{"compound": "the reaction AlH(CH3)2Cl* + RuCl3* → Al(CH3)2Cl* + RuHCl3* on Al/Ru-terminated RuAl(110)", "method": "harmonic transition-state theory on r2SCAN+rVV10//rev-vdW-DF2", "remark": "the same calculation in rev-vdW-DF2 missed its lab check on barriers; an earlier saddle may be higher; the slab's lower magnetic state isn't used", "log10 of the forward rate constant in s⁻¹ (200 °C, per site at unit coverages)": 12.9, "log10 of the forward rate constant in s⁻¹ (300 °C, per site at unit coverages)": 12.6, "log10 of the forward rate constant in s⁻¹ (400 °C, per site at unit coverages)": 12.4, "log10 of the backward rate constant in s⁻¹ (300 °C, per site at unit coverages)": 7.8}
{"compound": "H-elimination step cyclo[C(CHCH3)CHCHCHCH]* → cyclo[C(CCH3)CHCHCHCH]* + H* on a CoSi2(110) slab with Co/Si termination", "method": "harmonic transition-state theory on optB88-vdW//rev-vdW-DF2", "remark": "the same calculation in rev-vdW-DF2 missed its lab check on barriers", "log10 of the forward rate constant in s⁻¹ (200 °C)": 2.6, "log10 of the forward rate constant in s⁻¹ (300 °C)": 4.6, "log10 of the forward rate constant in s⁻¹ (400 °C)": 6.1, "log10 of the reaction probability per collision from the gas (300 °C)": 0.0}